r2SCAN meta-GGA run on Pb₃Zn₃WO₆(PO₄)₂ (space group P321) finished: highest polar LO phonon frequency = 1105 cm^-1
r2SCAN meta-GGA run on AuInO₂ (space group R3̄m) finished: highest polar LO phonon frequency = 660 cm^-1
r2SCAN meta-GGA run on CsMgPO₄ (cesium magnesium phosphate) (space group P2₁/c) finished: highest polar LO phonon frequency = 1175 cm^-1
r2SCAN+U and HSE06 run on NiCO₄ (space group P2₁) finished: highest polar LO phonon frequency = 1645 cm^-1
r2SCAN and HSE06 run on NaMnP (space group P4/nmm) finished: highest polar LO phonon frequency = 333 cm^-1
r2SCAN meta-GGA run on BaBOF₃ (space group P2₁/c) finished: highest polar LO phonon frequency = 1236 cm^-1
r2SCAN and HSE06 run on BaCuTiS₃ (space group Cmcm) finished: highest polar LO phonon frequency = 346 cm^-1
r2SCAN meta-GGA run on Cu₂CdSiSeS₃ (space group Cm) finished: highest polar LO phonon frequency = 519 cm^-1
r2SCAN and HSE06 run on NaGdGeO₄ (space group Pnma) finished: highest polar LO phonon frequency = 847 cm^-1
r2SCAN and r2SCAN+rVV10 run on Ba₂ZnP₂ (space group Ibam) finished: highest polar LO phonon frequency = 283 cm^-1
r2SCAN meta-GGA run on Be₂Ge₂AsP₃ (space group C2) finished: highest polar LO phonon frequency = 607 cm^-1
r2SCAN meta-GGA run on ferroelectric RbH2PO4 (space group Fdd2) finished: highest polar LO phonon frequency = 2632 cm^-1
r2SCAN meta-GGA run on Rb₂Li₂SiO₄ (space group P1̄) finished: highest polar LO phonon frequency = 996 cm^-1
r2SCAN meta-GGA run on ScIn2AlO6 (space group R3) finished: highest polar LO phonon frequency = 706 cm^-1
r2SCAN meta-GGA run on Ba₃Ge₆O₁₂N₂ (space group P3̄) finished: highest polar LO phonon frequency = 882 cm^-1
r2SCAN meta-GGA run on Ba₂CaB₆O₁₂ (space group R3̄) finished: highest polar LO phonon frequency = 1525 cm^-1
r2SCAN and r2SCAN+rVV10 run on KGaI₄ (space group P2₁/c) finished: highest polar LO phonon frequency = 237 cm^-1
r2SCAN and HSE06 run on Ho2CuGe4O12 (space group P-1) finished: highest polar LO phonon frequency = 908 cm^-1
r2SCAN meta-GGA run on NdAsO₄ (neodymium arsenate) (space group P2₁/c) finished: highest polar LO phonon frequency = 921 cm^-1
r2SCAN meta-GGA run on Ba3SrMg4F16 (space group Cm) finished: highest polar LO phonon frequency = 577 cm^-1
r2SCAN and r2SCAN+rVV10 run on SrSnF₄ (space group P4/nmm) finished: highest polar LO phonon frequency = 480 cm^-1
r2SCAN+U and HSE06 run on Li₂MnP₂O₇ (space group P2₁/c) finished: highest polar LO phonon frequency = 1225 cm^-1
r2SCAN meta-GGA run on Na₃POS₃ (sodium trithiophosphate) (space group Cmc2₁) finished: highest polar LO phonon frequency = 1058 cm^-1
r2SCAN meta-GGA run on PbGaO(BO3) (space group Pnma) finished: highest polar LO phonon frequency = 1341 cm^-1